DFT results

According to r²SCAN+rVV10, an O atom (in a molecule with no bond to the surface; bonded to H and C; accepting an H bond from N, donating an H bond to N) of intact adsorbed tBuCOOH on NH2- and NH-covered beta-phase Si3N4(0001) (6.0 and 6.0 per nm², respectively) (coverage 0.67 per nm²) has a bond distance R(O–H) of 1.05 Å, a bond distance R(O–C) of 1.32 Å, a length of the hydrogen bond accepted from nitrogen, measured between H and the acceptor of 2.29 Å, a hydrogen-bond distance from the donated H to the N acceptor of 1.58 Å and a height h above the top non-H atom of the adsorbate-free slab of 1.9 Å.

According to r²SCAN+rVV10, an O atom (bonded to H and C; donating an H bond to O) of intact adsorbed acetic acid on fluorinated wurtzite ZnO(10-10) (F coverage 11.9 nm⁻²) (coverage 0.75 per nm²) (remark: the surface is metastable, as it has a lower form) has a bond distance R(O–H) of 1.08 Å, a bond distance R(O–C) of 1.28 Å, a hydrogen-bond distance from the donated H to the O acceptor of 1.39 Å and a height h above the top non-H atom of the adsorbate-free slab of 0.5 Å.

According to r²SCAN+rVV10, a surface O atom (bonded to H and 2 Al, and to Al of the adsorbate; 0.1 Å above the adsorbate-free surface's top heavy atom) beside the adsorbed product of the step O-H* + O-AlBr2* → (O)2AlBr* + HBr (earlier: AlBr3 monomer binds at O-H and loses Br as HBr) on hydroxyl-terminated α-Al2O3(0001) at a bridging OH coverage of 15.3 nm⁻² (coverage 0.73 per nm²) (remark: the product may have lower forms) has a bond distance R(O–H) of 0.97 Å, a min. O-Al bond distance of 1.89 Å, a largest bonded O–Al distance of 2.15 Å and an O–Al bond length to the adsorbate of 1.84 Å.

According to r²SCAN+rVV10, an O atom (in GaHO; bonded to H and Ga, and to Hf of the surface) of the adsorbed product of the step O-H* + O-Ga(OH)2* → (O)2Ga(OH)* + H2O (earlier: GaMe3 binds at O-H and loses Me as CH4, then H2O replaces the grafted group's Me with OH, releasing CH4 (twice)) on hydroxylated (-111) surface of monoclinic HfO2 with 2.3 terminal and 2.3 bridging OH groups per nm² (coverage 0.76 per nm²) (remark: the product may have lower forms) has a bond distance R(O–H) of 0.97 Å, a bond distance R(O–Ga) of 1.86 Å, an adsorbate–substrate bond distance d(O–Hf) of 2.33 Å and a height h above the top non-H atom of the adsorbate-free slab of 0.6 Å.